Simulation summary

the gas-phase oxidative addition Rh(acac) + HF → RhH(acac)F, acac: acetylacetonate by PBE0-D3(BJ)//ωB97X-D3(BJ) (remark: the same calculation in ωB97M-V missed its lab check on activation energies; a ground state's spin is unsure) -> transition-state enthalpy relative to the separated reactants at 298 K for the triplet pathway 47.5 kJ mol⁻¹
silylation channel of the gas-phase TaI₅ + Si₂Cl₆ reaction leading to Ta(SiCl₃)I₄ + SiCl₃I by PBE0-D3(BJ)//ωB97X-D3(BJ) (remark: not checked against measurements) -> activation enthalpy at 298 K relative to the separated reactants on the singlet surface 163.7 kJ mol⁻¹
the gas-phase ligand exchange ZrH2F2 + SiH4 → ZrH3F + SiH3F by r2SCAN-D4//ωB97X-D3(BJ) (remark: not checked against measurements; the saddle lies below the separated products) -> activation enthalpy at 298 K relative to the separated reactants on the singlet surface 92.2 kJ mol⁻¹
metathesis reaction NbI₅ + SiH₂Cl₂ → NbHI₄ + SiHCl₂I in the gas phase by PBE0-D3(BJ)//ωB97X-D3(BJ) (remark: not checked against measurements) -> activation enthalpy at 298 K relative to the separated reactants on the singlet surface 46.3 kJ mol⁻¹
the gas-phase protolysis Ta(CH3O)Cl4 + CH3OH → Ta(CH3O)2Cl3 + HCl by PBE0-D3(BJ)//ωB97X-D3(BJ) (remark: the same calculation in ωB97M-V missed its lab check on activation energies) -> activation enthalpy at 298 K relative to the separated reactants on the singlet surface -13.0 kJ mol⁻¹
gas-phase protolysis Zr(N(CH₃)₂)4 + N₂H₄ → Zr(N(CH₃)₂)3(NH₂NH) + HN(CH₃)₂ by PBE0-D3(BJ)//ωB97X-D3(BJ) (remark: the same calculation in ωB97M-V missed its lab check on activation energies) -> activation enthalpy at 298 K relative to the separated reactants on the singlet surface -20.3 kJ mol⁻¹
homogeneous gas-phase protolytic reaction between TiBr₄ and PH₃ producing Ti(PH₂)Br₃ and HBr by ωB97M-V//ωB97X-D3(BJ) (remark: this method missed its lab check on activation energies) -> activation enthalpy at 298 K relative to the separated reactants on the singlet surface 150.9 kJ mol⁻¹
vapor-phase HF addition to RuOF₄ producing Ru(OH)F₅ by ωB97M-V//ωB97X-D3(BJ) (remark: not checked against measurements; spin-contaminated) -> transition-state enthalpy relative to the separated reactants at 298 K for the triplet pathway 122.7 kJ mol⁻¹
the gas-phase protolysis Ru(MeCp)2 + HI → Ru(MeCp)I + MeCpH, MeCpH: 1-methylcyclopentadiene by ωB97M-V//ωB97X-D3(BJ) (remark: this method missed its lab check on activation energies; the saddle lies below the separated products) -> activation enthalpy at 298 K relative to the separated reactants on the singlet surface 107.8 kJ mol⁻¹
homogeneous gas-phase protolytic reaction between Si(CH₃)₄ and CH₃OH producing Si(CH₃)₃(OCH₃) and CH₄ by CCSD(T)//ωB97X-D3(BJ) (remark: the same calculation in ωB97M-V missed its lab check on activation energies) -> activation enthalpy at 298 K relative to the separated reactants on the singlet surface 189.3 kJ mol⁻¹
Ti(CH₃)Cl₃ + (CH₃)₂NNH₂ → Ti(CH₃N(CH₃)NH)Cl₃ + CH₄ (protonolysis, gas phase) by r2SCAN-D4//ωB97X-D3(BJ) (remark: the same calculation in ωB97M-V missed its lab check on activation energies) -> activation enthalpy at 298 K relative to the separated reactants on the singlet surface 22.1 kJ mol⁻¹
silylation channel of the gas-phase RuCl₄ + SiH₂Cl₂ reaction leading to Ru(SiHCl₂)Cl₃ + HCl by PW6B95-D3(BJ)//ωB97X-D3(BJ) (remark: not checked against measurements; a ground state's spin is unsure; part of the path wasn't followed, so the barrier may be higher) -> activation enthalpy at 298 K relative to the separated reactants on the singlet surface 75.9 kJ mol⁻¹